First-principles data

We ran DFT-PBE on orthorhombic HfZr<sub>3</sub>CN<sub>3</sub> (space group Amm2, No. 38) and found that its avg. distance from Zr to its 6 NNs is 2.313 Å.
We ran DFT-PBEsol on monoclinic ordered BaSnHf<sub>0.5</sub>Zr<sub>1.5</sub>O<sub>6</sub> (space group Cm, No. 8) and found that its avg. distance from Zr to its 6 NNs is 2.102 Å and its avg. distance from Hf to its 6 NNs is 2.084 Å.